Relaxed structures from a DFT study of interstitial H in Mg3CdTe4 (P-43m)

They can include metastable forms and reference structures, such as a clean host or a free molecule. Learned potentials proposed many of the starting structures, and made any amorphous part.

A periodic cell (Cd12HMg36Te48, charge -1), relaxed in r2SCAN+rVV10:
97
Lattice="6.4584 12.9167 6.4584 6.4584 6.4584 -12.9167 -6.4584 12.9167 -6.4584" pbc="T T T"
Te 1.397 21 -17.72
Mg 0.084 16.213 -16.12
Te 1.818 17.868 -14.724
Te 4.854 14.491 -14.504
Te 4.838 27.495 -14.502
Te 4.822 21.006 -14.303
Mg 3.206 16.189 -13.006
Cd 0.11 19.3 -13.008
Mg 3.211 9.691 -12.9
Cd -0.005 12.955 -12.91
Cd 6.504 19.311 -12.824
Mg 3.207 22.644 -12.821
Te 4.811 11.301 -11.288
Te 1.64 14.6 -11.3
Te 8.065 14.557 -11.271
Te 4.793 17.704 -11.26
Te -1.6 17.775 -11.301
Te 1.6 21.003 -11.26
Te 8.11 21.025 -11.257
Te 4.84 24.255 -11.251
Te 8.08 27.438 -11.287
Mg -3.231 12.929 -9.665
Mg 3.205 12.925 -9.715
Mg 6.424 16.122 -9.675
Mg -0.02 16.157 -9.691
Mg 3.222 19.378 -9.694
Mg 9.677 19.37 -9.683
Mg 6.454 22.62 -9.684
Mg 3.251 25.88 -9.665
Mg 6.372 9.707 -9.625
Mg 9.659 12.983 -9.625
Te 1.677 11.201 -8.138
Te 8.088 11.274 -8.073
Te -1.586 14.512 -8.094
Te 4.796 14.531 -8.08
Te 1.632 17.743 -8.089
Te 8.072 17.726 -8.092
Te 4.814 21.017 -8.098
Te 11.248 21.029 -8.112
Te 1.636 24.233 -8.09
Te 8.08 24.212 -8.076
Te 4.845 27.533 -8.09
Te 4.801 8.053 -8.04
Cd 0.063 12.842 -6.501
Cd 12.823 19.332 -6.495
Cd 6.434 19.366 -6.459
Cd 0.046 19.465 -6.507
Mg 3.241 22.636 -6.462
Mg 3.237 3.255 -6.43
Mg 3.203 9.629 -6.412
Mg -3.236 9.677 -6.426
Cd 6.437 12.901 -6.446
Mg 3.21 16.139 -6.446
Mg 9.662 16.139 -6.434
Mg -2.904 15.814 -5.999
Te 1.612 8.036 -4.771
Te -1.589 11.245 -4.842
Te 4.798 11.271 -4.816
Te 1.648 14.505 -4.847
Te 8.061 14.544 -4.808
Te 4.801 17.742 -4.818
Te 11.248 17.713 -4.794
Te -1.631 17.98 -4.82
Te 1.672 21.044 -4.814
Te 8.072 20.993 -4.823
Te 4.828 24.216 -4.816
H -1.83 14.726 -4.637
Mg -2.892 13.359 -3.551
Mg -0.459 15.811 -3.554
Mg 0.05 3.281 -3.155
Mg 3.198 6.37 -3.163
Mg -3.217 6.465 -3.22
Mg -0.022 9.65 -3.19
Mg 6.453 9.705 -3.224
Mg 3.214 12.907 -3.21
Mg 6.428 16.145 -3.215
Mg 3.137 19.297 -3.187
Mg 9.665 19.37 -3.209
Mg 0.004 22.602 -3.219
Mg 6.418 22.566 -3.222
Te 1.474 17.57 -1.795
Te 4.8 8.115 -1.663
Te 1.635 11.258 -1.614
Te 4.797 14.555 -1.618
Te 8.062 17.736 -1.614
Te 4.769 20.971 -1.635
Te 1.632 24.199 -1.619
Te 1.811 4.64 -1.491
Mg 3.146 16.194 -0.058
Cd 0.076 19.299 -0.079
Cd 0.112 6.341 -0.036
Mg 3.238 9.67 0.028
Cd 6.46 12.953 0.019
Cd 6.408 19.361 0.031
Te 4.833 11.287 1.645
Te 8.095 14.573 1.659
Te 4.797 17.698 1.651

A periodic cell (Cd12HMg36Te48, atomic moments summing to 0.5 μB), relaxed in r2SCAN+rVV10:
97
Lattice="6.4584 12.9167 6.4584 6.4584 6.4584 -12.9167 -6.4584 12.9167 -6.4584" pbc="T T T"
Te 1.455 20.982 -17.767
Mg 0.038 16.167 -16.137
Te 1.693 17.805 -14.612
Te 4.845 21.027 -14.49
Te 4.822 27.474 -14.539
Mg 3.228 16.171 -12.956
Cd 0.003 12.928 -12.917
Mg -3.221 16.148 -12.91
Cd 0.031 19.364 -12.94
Cd 6.476 19.353 -12.891
Mg 3.227 22.612 -12.888
Te 4.81 11.292 -11.29
Te 8.087 14.548 -11.275
Te 1.639 14.578 -11.301
Te -1.615 17.747 -11.296
Te 4.817 17.729 -11.278
Te 1.632 21.007 -11.273
Te 8.097 21.014 -11.274
Te 4.827 24.209 -11.269
Mg 3.215 12.929 -9.699
Mg 9.678 12.931 -9.67
Mg -0.003 16.147 -9.691
Mg 6.445 16.134 -9.687
Mg 3.228 19.369 -9.687
Mg 9.674 19.357 -9.698
Mg 6.456 22.604 -9.683
Mg 3.239 25.844 -9.674
Mg 6.401 9.73 -9.638
Te 4.806 8.083 -8.077
Te 1.646 11.271 -8.102
Te 8.093 11.28 -8.081
Te -1.633 14.544 -8.097
Te 4.81 14.548 -8.088
Te 1.635 17.734 -8.092
Te 8.083 17.729 -8.093
Te 4.82 21.007 -8.095
Te 1.639 24.201 -8.091
Te 8.091 24.202 -8.094
Te 4.84 27.491 -8.095
Mg -3.223 9.679 -6.453
Cd 0.004 12.909 -6.472
Mg 9.664 16.128 -6.454
Cd 12.812 19.28 -6.548
Cd 0.014 19.39 -6.471
Cd 6.449 19.368 -6.457
Mg 3.236 22.607 -6.458
Mg 9.673 22.603 -6.454
Cd -0.001 6.455 -6.447
Mg 3.214 9.675 -6.439
Cd 6.442 12.916 -6.447
Mg 3.218 16.139 -6.446
Mg -3.171 16.062 -6.334
Te 1.637 8.067 -4.798
Te -1.624 11.272 -4.836
Te 4.814 11.275 -4.816
Te 1.625 14.544 -4.816
Te 8.081 14.542 -4.809
Te 4.819 17.735 -4.819
Te 11.258 17.714 -4.809
Te -1.617 17.787 -4.8
Te 1.65 21.008 -4.823
Te 8.086 21.002 -4.824
Te 4.831 24.202 -4.825
H -2.6 14.726 -4.618
Mg -3.155 13.04 -3.319
Mg 0.031 3.237 -3.207
Mg 3.231 6.418 -3.206
Mg -3.221 6.457 -3.227
Mg 0 9.681 -3.228
Mg 6.458 9.686 -3.226
Mg 3.222 12.912 -3.222
Mg -0.024 16.134 -3.228
Mg 6.45 16.143 -3.22
Mg 3.225 19.363 -3.22
Mg 9.674 19.373 -3.223
Mg -0.003 22.586 -3.24
Mg 6.455 22.598 -3.228
Mg 3.231 25.832 -3.233
Te 1.687 4.769 -1.574
Te -1.623 8.081 -1.633
Te 4.82 8.089 -1.642
Te 1.638 11.268 -1.627
Te 4.817 14.547 -1.63
Te 1.634 17.73 -1.63
Te 8.089 17.734 -1.627
Te 4.824 21.001 -1.633
Te 1.639 24.18 -1.648
Cd 0.023 6.437 -0.014
Mg 3.231 9.672 0.004
Cd 6.461 12.919 0.002
Mg 3.234 16.15 0.007
Cd 0.01 19.371 0.003
Te 4.826 11.273 1.632
Te 8.096 14.551 1.636
Te 1.643 21.006 1.638
Te 4.836 17.732 1.653
Te 4.797 14.561 4.799

A periodic cell (Cd12HMg36Te48, charge +1), relaxed in r2SCAN+rVV10 with forces of up to 0.13 eV/Å left:
97
Lattice="6.4584 12.9167 6.4584 6.4584 6.4584 -12.9167 -6.4584 12.9167 -6.4584" pbc="T T T"
Te 1.625 21.012 -17.737
Mg 3.23 25.825 -16.136
Te 1.611 17.751 -14.559
Te 4.763 21.046 -14.598
Te 4.812 27.467 -14.549
Mg 3.11 16.031 -13.018
Cd 6.451 12.887 -12.919
Cd -0.039 19.371 -12.918
Mg 3.205 22.637 -12.889
H 5.573 18.497 -11.995
Te 4.816 11.275 -11.28
Te 1.608 14.526 -11.26
Te -1.648 17.731 -11.284
Te 1.614 21.009 -11.295
Te 4.818 24.209 -11.282
Te 8.089 27.462 -11.277
Te 8.133 21.048 -11.228
Te 4.6 17.518 -11.057
Mg 6.444 9.68 -9.687
Mg 3.217 12.887 -9.683
Mg -0.034 16.136 -9.686
Mg 6.426 22.639 -9.666
Mg 3.216 25.829 -9.677
Mg 6.441 29.05 -9.698
Mg 6.551 16.026 -9.565
Mg 3.102 19.467 -9.565
Te 4.81 8.089 -8.101
Te 1.62 11.273 -8.089
Te 8.083 11.277 -8.099
Te -1.651 14.542 -8.091
Te 4.791 14.523 -8.064
Te 1.597 17.712 -8.061
Te 8.093 17.751 -8.07
Te 4.826 21.015 -8.075
Te 11.276 21.015 -8.09
Te 1.625 24.194 -8.086
Te 8.09 24.198 -8.085
Te 4.815 27.464 -8.094
Mg 3.216 9.676 -6.468
Cd -0.008 12.917 -6.468
Mg -3.244 16.135 -6.465
Cd 12.91 19.371 -6.458
Mg 9.679 22.598 -6.45
Cd 6.426 25.815 -6.461
Cd 6.471 12.904 -6.441
Mg 3.218 16.14 -6.426
Mg 9.694 16.139 -6.439
Cd -0.021 19.394 -6.44
Cd 6.45 19.376 -6.425
Mg 3.214 22.612 -6.438
Te 1.638 8.086 -4.823
Te -1.642 11.274 -4.844
Te 4.831 11.256 -4.843
Te 1.619 14.535 -4.805
Te 8.088 14.549 -4.816
Te -1.662 17.748 -4.841
Te 4.814 17.735 -4.813
Te 11.278 17.742 -4.82
Te 1.631 21.003 -4.813
Te 8.088 21.012 -4.814
Te 4.814 24.192 -4.812
Mg -0.031 9.664 -3.275
Mg -3.255 12.881 -3.274
Mg 3.269 12.905 -3.27
Mg -0.011 16.185 -3.271
Mg 3.221 6.444 -3.232
Mg 6.449 9.691 -3.218
Mg 6.453 16.141 -3.223
Mg 3.22 19.366 -3.22
Mg 9.676 19.365 -3.229
Mg 0 22.596 -3.216
Mg 6.446 22.596 -3.223
Mg 3.215 25.824 -3.224
Te 1.67 11.226 -1.676
Te 1.631 4.816 -1.638
Te -1.627 8.078 -1.645
Te 4.811 8.088 -1.643
Te 4.806 14.543 -1.632
Te 1.622 17.722 -1.627
Te 8.087 17.733 -1.635
Te 4.811 21.003 -1.636
Te 1.625 24.194 -1.629
Cd 0.417 13.338 -0.423
Mg 3.263 9.67 0.031
Cd 6.462 12.927 0.003
Mg 9.676 16.137 -0.004
Mg 3.271 16.185 0.005
Cd -0.002 19.38 -0.003
Cd 6.463 19.381 -0.014
Mg 3.214 22.59 -0.008
Te 1.634 8.076 1.622
Te 4.837 11.28 1.637
Te 8.093 14.548 1.639
Te 4.846 17.755 1.644
Mg 6.46 16.137 3.23
Mg 3.219 19.36 3.219
Mg 3.266 12.884 3.253

A periodic cell (Cd6HMg18Te24, charge -1), relaxed in r2SCAN+rVV10 with forces of up to 0.10 eV/Å left:
49
Lattice="6.4584 -6.4584 6.4584 6.4584 -6.4584 -6.4584 6.4584 12.9167 0" pbc="T T T"
Te 8.117 -4.879 -4.827
H 11.218 1.503 -4.783
Te 11.287 4.864 -4.793
Mg 10.082 0.313 -3.6
Mg 9.707 -6.55 -3.261
Mg 12.804 3.045 -3.342
Mg 6.568 -3.197 -3.217
Mg 6.512 3.287 -3.124
Mg 9.66 6.398 -3.127
Te 8.288 -1.524 -1.816
Te 11.285 -4.908 -1.657
Te 4.903 -4.824 -1.668
Te 4.854 1.568 -1.658
Te 14.53 4.72 -1.722
Te 1.669 -1.664 -1.647
Te 14.678 -1.77 -1.544
Te 11.331 1.615 -1.483
Te 7.986 4.948 -1.482
Cd 6.521 -6.512 -0.066
Mg 9.697 -3.206 -0.109
Cd 6.584 -0.082 -0.114
Mg 16.143 3.18 -0.058
Cd 12.887 -6.536 -0.008
Mg 3.307 -3.253 -0.029
Cd 13.003 -0.108 0.017
Mg 3.258 3.137 -0.022
Mg 9.639 3.28 -0.023
Cd 6.481 12.881 -0.001
Mg 16.325 -3.467 0.18
Cd 6.042 6.851 0.457
Te 11.279 -8.181 1.621
Te 8.142 -4.841 1.563
Te 14.415 -4.838 1.639
Te 4.913 -1.651 1.582
Te 11.309 -1.718 1.619
Te 8.128 1.575 1.604
Te 14.622 1.577 1.627
Te 11.335 4.809 1.607
Te 4.886 4.586 1.668
Te 8.261 8.077 1.681
Mg 9.717 -6.483 3.183
Mg 6.513 -3.269 3.188
Mg 9.711 -0.072 3.168
Mg 12.979 3.205 3.165
Mg 6.573 3.129 3.301
Mg 9.739 6.351 3.282
Te 11.295 1.617 4.68
Te 4.882 -4.855 4.8
Te 8.13 -1.678 4.826

A periodic cell (Cd6HMg18Te24, net moment 1 μB), relaxed in HSE06:
49
Lattice="6.4584 -6.4584 6.4584 6.4584 -6.4584 -6.4584 6.4584 12.9167 0" pbc="T T T"
Te 7.947 -4.853 -4.859
Te 11.321 -1.585 -4.811
Te 8.1 1.624 -4.817
Te 11.276 4.792 -4.818
Mg 9.787 -6.335 -3.323
Mg 6.428 -3.188 -3.186
Mg 9.718 0.03 -3.217
Mg 6.467 3.232 -3.232
Mg 12.961 3.247 -3.215
Mg 9.701 6.462 -3.235
Te 8.174 -8.033 -1.704
Te 14.575 -1.656 -1.66
Te 8.117 11.256 -1.654
Te 11.338 -4.831 -1.574
Te 8.139 -1.643 -1.644
Te 4.844 1.621 -1.639
Te 11.323 1.65 -1.622
Te 8.119 4.814 -1.636
Te 11.291 8.081 -1.622
Mg 9.693 -9.665 -0.03
Cd 6.512 -6.481 -0.038
Cd 12.977 -6.515 0.001
Mg 16.144 -3.254 -0.008
Mg 3.249 -3.235 0.018
Mg 9.716 -3.231 0.019
Cd 6.483 -0.011 -0.023
Cd 12.956 -0.021 -0.023
Mg 9.705 3.216 0.017
Cd 6.486 6.467 -0.031
Mg 3.316 3.146 0.118
Te 11.282 -8.088 1.631
Te 8.096 -4.821 1.627
Te 4.865 -1.639 1.625
Te 11.307 -1.619 1.634
Te 8.102 1.613 1.639
Te 14.58 1.629 1.605
Te 11.322 4.826 1.613
Te 8.099 8.091 1.629
H 3.842 1.804 1.834
Mg 9.689 -6.444 3.22
Mg 6.496 -3.217 3.244
Mg 9.69 -0.022 3.246
Mg 6.443 3.206 3.215
Mg 12.935 3.208 3.202
Mg 9.699 6.443 3.198
Te 11.297 1.633 4.81
Te 11.276 8.096 4.793
Te 8.17 -1.7 4.875
Cd 12.833 6.357 6.36

A periodic cell (Cd6HMg18Te24, net moment 1 μB), relaxed in HSE06:
49
Lattice="6.4584 -6.4584 6.4584 6.4584 -6.4584 -6.4584 6.4584 12.9167 0" pbc="T T T"
Te 8.018 -4.849 -4.842
Te 11.293 -1.567 -4.838
Te 8.085 1.639 -4.82
Te 11.25 4.811 -4.843
Mg 9.763 -6.369 -3.306
Mg 9.682 6.474 -3.25
Mg 6.43 -3.229 -3.218
Mg 9.695 0.042 -3.214
Mg 12.921 3.265 -3.232
Te 8.14 -8.046 -1.696
Te 8.135 -1.669 -1.664
Te 14.506 -1.684 -1.701
Te 11.318 -4.86 -1.568
Te 4.852 1.602 -1.624
Te 11.299 1.663 -1.626
Te 8.105 4.822 -1.643
Te 11.27 8.086 -1.625
Mg 9.669 -9.671 -0.031
Cd 6.492 -6.471 -0.038
Cd 12.993 -6.548 0.018
Mg 3.24 -3.223 0.02
Mg 9.697 -3.236 0.028
Mg 16.107 -3.227 -0.03
Cd 6.507 -0.044 -0.024
Cd 12.933 -0.029 -0.046
Mg 9.69 3.233 0.018
Cd 6.492 6.497 -0.048
Mg 3.308 3.141 0.102
Te 11.267 -8.102 1.634
Te 8.087 -4.831 1.638
Te 4.865 -1.639 1.632
Te 11.291 -1.622 1.634
Te 8.101 1.603 1.628
Te 14.544 1.629 1.595
Te 11.298 4.843 1.616
Te 8.087 8.108 1.637
H 4.461 1.964 2.064
Mg 9.686 -6.455 3.234
Mg 12.904 -3.226 3.235
Mg 9.681 -0.023 3.25
Mg 6.367 3.154 3.15
Mg 12.913 3.221 3.195
Mg 9.662 6.437 3.214
Mg 6.47 -3.24 3.254
Te 11.274 1.648 4.807
Te 14.556 4.8 4.811
Te 11.254 8.081 4.806
Te 8.16 -1.713 4.86
Cd 12.873 6.407 6.402

A periodic cell (Cd6HMg18Te24, charge +1), relaxed in DD-RSH-CAM with forces of up to 0.34 eV/Å left:
49
Lattice="6.4584 -6.4584 6.4584 6.4584 -6.4584 -6.4584 6.4584 12.9167 0" pbc="T T T"
H 12.053 5.622 -5.371
Te 8.123 -4.798 -4.76
Te 11.27 -1.629 -4.763
Te 8.076 1.63 -4.775
Te 11.034 4.588 -4.531
Mg 9.714 -6.485 -3.194
Mg 6.428 -3.213 -3.198
Mg 12.897 -3.242 -3.197
Mg 9.655 -0.022 -3.188
Mg 6.413 3.211 -3.199
Mg 12.991 3.094 -3.064
Mg 9.538 6.54 -3.06
Te 17.678 1.681 -1.669
Te 8.14 11.212 -1.673
Te 8.099 -8.094 -1.603
Te 11.264 -4.823 -1.605
Te 8.078 -1.661 -1.604
Te 14.534 -1.627 -1.622
Te 4.792 1.625 -1.6
Te 11.236 1.597 -1.569
Te 8.041 4.779 -1.573
Te 11.277 8.096 -1.6
Mg 16.04 -3.332 -0.079
Cd 6.459 -6.46 0.035
Cd 12.926 -6.454 -0.004
Mg 9.666 -3.247 0.034
Cd 6.469 0.014 0.008
Mg 3.258 3.261 0.04
Mg 9.678 -9.666 0.057
Mg 3.254 -3.235 0.06
Cd 12.89 -0.043 0.053
Mg 9.658 3.208 0.056
Cd 6.424 6.445 0.052
Te 11.301 -8.095 1.64
Te 4.824 -1.618 1.645
Te 14.537 1.631 1.65
Te 11.268 4.816 1.643
Te 8.083 -4.837 1.681
Te 11.254 -1.661 1.671
Te 8.077 1.626 1.686
Te 8.089 8.089 1.655
Mg 9.725 -6.469 3.215
Mg 6.455 -3.193 3.217
Mg 12.873 3.213 3.215
Mg 9.671 6.424 3.218
Mg 9.671 -0.02 3.251
Te 11.284 1.616 4.835
Te 8.095 -1.658 4.851
Cd 6.888 -6.036 6.017

A periodic cell (Cd6HMg18Te24, net moment 1 μB), relaxed in DD-RSH-CAM:
49
Lattice="6.4584 -6.4584 6.4584 6.4584 -6.4584 -6.4584 6.4584 12.9167 0" pbc="T T T"
Te 7.958 -4.846 -4.852
Te 11.315 -1.594 -4.808
Te 8.103 1.628 -4.813
Te 11.272 4.79 -4.815
Mg 9.781 -6.343 -3.317
Mg 6.428 -3.19 -3.187
Mg 9.718 0.029 -3.218
Mg 6.467 3.232 -3.232
Mg 12.959 3.246 -3.217
Mg 9.701 6.461 -3.236
Te 8.173 -8.042 -1.703
Te 1.663 -1.665 -1.657
Te 14.58 -1.658 -1.662
Te 11.333 -4.826 -1.582
Te 8.143 -1.647 -1.649
Te 4.84 1.626 -1.641
Te 11.318 1.654 -1.626
Te 8.122 4.81 -1.64
Te 11.285 8.086 -1.626
Mg 9.695 -9.666 -0.029
Cd 6.511 -6.479 -0.037
Cd 12.976 -6.513 0.001
Mg 16.144 -3.254 -0.007
Mg 3.249 -3.234 0.018
Mg 9.716 -3.231 0.019
Cd 6.485 -0.012 -0.024
Cd 12.955 -0.021 -0.023
Mg 9.705 3.217 0.017
Cd 6.485 6.465 -0.03
Mg 3.309 3.152 0.11
Te 11.278 -8.092 1.636
Te 8.101 -4.817 1.631
Te 4.861 -1.641 1.629
Te 11.303 -1.624 1.638
Te 8.106 1.618 1.643
Te 14.583 1.634 1.609
Te 11.318 4.822 1.617
Te 8.103 8.095 1.632
H 3.855 1.801 1.83
Mg 9.69 -6.444 3.22
Mg 6.494 -3.218 3.244
Mg 9.691 -0.022 3.245
Mg 6.447 3.208 3.216
Mg 12.936 3.208 3.202
Mg 9.699 6.444 3.197
Te 11.293 1.636 4.806
Te 11.272 8.099 4.79
Te 8.169 -1.699 4.866
Cd 12.837 6.36 6.363

A periodic cell (Cd6HMg18Te24, charge -1), relaxed in DD-RSH-CAM:
49
Lattice="6.4584 -6.4584 6.4584 6.4584 -6.4584 -6.4584 6.4584 12.9167 0" pbc="T T T"
Te 7.859 -4.858 -4.838
Te 11.291 -1.405 -4.834
Te 8.079 1.657 -4.795
Te 11.205 4.782 -4.848
Mg 10.022 -6.013 -3.545
Mg 9.678 6.478 -3.256
Mg 6.386 -3.227 -3.193
Mg 9.705 0.104 -3.182
Mg 12.956 3.329 -3.204
Te 8.24 -7.939 -1.799
Te 14.403 -1.785 -1.812
Te 8.181 -1.702 -1.69
Te 17.661 1.619 -1.676
Te 4.872 1.581 -1.636
Te 11.324 1.714 -1.601
Te 8.099 4.835 -1.633
Te 11.241 8.083 -1.6
Te 11.342 -4.883 -1.389
Mg 9.634 -9.624 -0.079
Cd 6.547 -6.492 -0.085
Mg 16.035 -3.207 -0.072
Cd 6.549 -0.075 -0.052
Cd 12.964 -0.078 -0.098
Cd 6.495 6.568 -0.064
Mg 3.248 -3.197 0.047
Mg 9.685 3.243 0.044
Cd 13.057 -6.627 0.051
Mg 9.703 -3.236 0.083
Mg 3.552 2.896 0.451
Te 4.91 -1.649 1.641
Te 8.119 1.578 1.631
Te 14.548 1.63 1.567
Te 11.306 4.867 1.609
Te 11.232 -8.114 1.654
Te 8.058 -4.818 1.667
Te 11.283 -1.585 1.66
Te 8.092 8.144 1.653
H 4.614 1.851 1.85
Mg 6.009 2.897 2.909
Mg 9.673 -6.441 3.236
Mg 12.888 -3.211 3.238
Mg 12.913 3.223 3.171
Mg 9.604 6.397 3.227
Mg 6.496 -3.21 3.328
Mg 9.633 -0.06 3.316
Te 11.252 1.684 4.783
Te 14.547 4.796 4.813
Te 8.266 -1.828 4.975
Cd 12.805 6.393 6.386

A periodic cell (Cd6HMg18Te24, net moment 1 μB), relaxed in DD-RSH-CAM:
49
Lattice="6.4584 -6.4584 6.4584 6.4584 -6.4584 -6.4584 6.4584 12.9167 0" pbc="T T T"
Te 8.03 -4.844 -4.836
Te 11.288 -1.579 -4.832
Te 8.088 1.642 -4.816
Te 11.246 4.809 -4.84
Mg 9.756 -6.38 -3.298
Mg 9.681 6.473 -3.251
Mg 6.431 -3.231 -3.218
Mg 9.696 0.041 -3.215
Mg 12.919 3.264 -3.234
Te 8.138 -8.056 -1.695
Te 8.14 -1.674 -1.669
Te 14.516 -1.682 -1.699
Te 8.102 11.254 -1.651
Te 11.313 -4.853 -1.579
Te 4.849 1.607 -1.626
Te 11.294 1.667 -1.63
Te 8.107 4.818 -1.646
Te 11.265 8.09 -1.629
Mg 9.671 -9.672 -0.03
Cd 6.491 -6.47 -0.037
Cd 12.99 -6.545 0.016
Mg 3.24 -3.223 0.02
Mg 9.698 -3.237 0.027
Mg 16.108 -3.228 -0.029
Cd 6.509 -0.044 -0.026
Cd 12.931 -0.028 -0.045
Mg 9.69 3.233 0.018
Cd 6.489 6.495 -0.046
Mg 3.3 3.149 0.091
Te 11.264 -8.106 1.638
Te 8.092 -4.827 1.642
Te 4.86 -1.64 1.637
Te 11.287 -1.626 1.637
Te 8.102 1.608 1.632
Te 14.548 1.633 1.599
Te 11.293 4.839 1.619
Te 8.091 8.112 1.64
H 4.47 1.957 2.053
Mg 9.687 -6.454 3.234
Mg 12.905 -3.226 3.235
Mg 9.682 -0.021 3.248
Mg 6.378 3.162 3.158
Mg 12.913 3.221 3.196
Mg 9.663 6.438 3.212
Mg 6.469 -3.241 3.253
Te 8.158 -1.711 4.85
Te 11.271 1.651 4.803
Te 11.25 8.084 4.802
Cd 12.875 6.409 6.404

A periodic cell (Cd6HMg18Te24, charge +1), relaxed in HSE06 with forces of up to 0.23 eV/Å left:
49
Lattice="6.4584 -6.4584 6.4584 6.4584 -6.4584 -6.4584 6.4584 12.9167 0" pbc="T T T"
H 12.05 5.637 -5.378
Te 8.122 -4.801 -4.761
Te 11.271 -1.627 -4.764
Te 8.072 1.625 -4.777
Te 11.039 4.592 -4.533
Mg 9.715 -6.488 -3.194
Mg 6.429 -3.212 -3.2
Mg 12.899 -3.241 -3.196
Mg 9.654 -0.022 -3.186
Mg 6.414 3.213 -3.198
Mg 12.989 3.092 -3.064
Mg 9.541 6.54 -3.059
Te 17.68 1.678 -1.664
Te 8.135 11.215 -1.666
Te 8.093 -8.091 -1.603
Te 4.826 -4.823 -1.6
Te 11.264 -4.825 -1.604
Te 8.075 -1.659 -1.601
Te 14.534 -1.623 -1.618
Te 4.793 1.624 -1.599
Te 11.239 1.591 -1.565
Te 8.04 4.785 -1.569
Mg 16.041 -3.333 -0.078
Cd 6.459 -6.46 0.033
Cd 12.924 -6.455 -0.006
Mg 9.665 -3.248 0.034
Cd 6.468 0.015 0.006
Mg 3.258 3.261 0.039
Mg 9.677 -9.662 0.056
Mg 3.257 -3.236 0.06
Cd 12.891 -0.043 0.055
Mg 9.658 3.207 0.056
Cd 6.424 6.445 0.053
Te 11.303 -8.092 1.636
Te 4.829 -1.616 1.642
Te 14.538 1.628 1.646
Te 11.271 4.819 1.639
Te 8.082 -4.843 1.679
Te 11.254 -1.66 1.67
Te 8.073 1.621 1.684
Te 8.088 8.087 1.651
Mg 9.724 -6.47 3.218
Mg 6.457 -3.196 3.216
Mg 12.874 3.213 3.213
Mg 9.672 6.423 3.217
Mg 9.671 -0.02 3.252
Te 11.287 1.614 4.836
Te 8.092 -1.656 4.854
Cd 6.881 -6.041 6.023

A periodic cell (Cd6HMg18Te24, atomic moments summing to 0.5 μB), relaxed in HSE06:
49
Lattice="6.4584 -6.4584 6.4584 6.4584 -6.4584 -6.4584 6.4584 12.9167 0" pbc="T T T"
Te 7.952 -4.85 -4.856
Te 11.319 -1.588 -4.81
Te 8.1 1.627 -4.817
Te 11.273 4.791 -4.816
Mg 9.788 -6.338 -3.322
Mg 6.428 -3.189 -3.187
Mg 9.718 0.031 -3.22
Mg 6.467 3.234 -3.234
Mg 12.961 3.246 -3.216
Mg 9.701 6.463 -3.235
Te 8.175 -8.035 -1.706
Te 14.575 -1.658 -1.662
Te 8.12 11.253 -1.655
Te 4.832 -4.834 -1.623
Te 11.337 -4.829 -1.577
Te 8.141 -1.644 -1.648
Te 4.844 1.624 -1.641
Te 11.32 1.652 -1.624
Te 8.122 4.811 -1.639
Mg 9.694 -9.664 -0.031
Cd 6.512 -6.481 -0.038
Cd 12.976 -6.515 0.001
Mg 16.144 -3.253 -0.009
Mg 3.249 -3.236 0.018
Mg 9.716 -3.231 0.018
Cd 6.485 -0.013 -0.024
Cd 12.956 -0.019 -0.024
Mg 9.706 3.216 0.017
Cd 6.488 6.466 -0.03
Mg 3.316 3.146 0.117
Te 11.279 -8.09 1.634
Te 8.098 -4.819 1.627
Te 4.864 -1.641 1.625
Te 11.304 -1.62 1.634
Te 8.103 1.615 1.639
Te 14.582 1.633 1.605
Te 11.32 4.824 1.615
Te 8.102 8.092 1.631
H 3.831 1.799 1.852
Mg 9.689 -6.443 3.221
Mg 6.497 -3.216 3.244
Mg 9.69 -0.022 3.245
Mg 6.443 3.206 3.214
Mg 12.935 3.207 3.203
Mg 9.699 6.442 3.198
Te 11.296 1.632 4.809
Te 11.275 8.098 4.79
Te 8.172 -1.7 4.873
Cd 12.834 6.358 6.361

A periodic cell (Cd6HMg18Te24, charge -1), relaxed in HSE06:
49
Lattice="6.4584 -6.4584 6.4584 6.4584 -6.4584 -6.4584 6.4584 12.9167 0" pbc="T T T"
Te 7.856 -4.861 -4.839
Te 11.293 -1.403 -4.837
Te 8.077 1.654 -4.798
Te 11.207 4.783 -4.849
Mg 10.021 -6.015 -3.544
Mg 9.678 6.478 -3.256
Mg 6.386 -3.226 -3.194
Mg 9.705 0.105 -3.181
Mg 12.956 3.329 -3.202
Te 8.241 -7.938 -1.799
Te 14.399 -1.784 -1.813
Te 8.179 -1.7 -1.687
Te 17.664 1.619 -1.675
Te 4.873 1.578 -1.634
Te 11.325 1.711 -1.597
Te 8.097 4.837 -1.63
Te 11.245 8.081 -1.599
Te 11.342 -4.888 -1.385
Mg 9.634 -9.625 -0.079
Cd 6.547 -6.496 -0.087
Mg 16.034 -3.205 -0.073
Cd 6.549 -0.075 -0.053
Cd 12.968 -0.077 -0.098
Cd 6.497 6.571 -0.064
Mg 3.248 -3.196 0.045
Mg 9.685 3.243 0.045
Cd 13.057 -6.629 0.05
Mg 9.702 -3.236 0.085
Mg 3.55 2.898 0.45
Te 4.913 -1.648 1.639
Te 8.116 1.576 1.63
Te 14.548 1.628 1.566
Te 11.308 4.868 1.609
Te 11.234 -8.112 1.651
Te 8.054 -4.822 1.664
Te 11.285 -1.58 1.658
Te 8.093 8.144 1.652
H 4.62 1.85 1.843
Mg 6.008 2.898 2.912
Mg 9.672 -6.442 3.234
Mg 12.888 -3.211 3.238
Mg 12.913 3.222 3.171
Mg 9.604 6.397 3.229
Mg 6.498 -3.209 3.328
Mg 9.63 -0.06 3.316
Te 11.252 1.682 4.784
Te 14.543 4.801 4.816
Te 8.266 -1.829 4.979
Cd 12.803 6.394 6.386
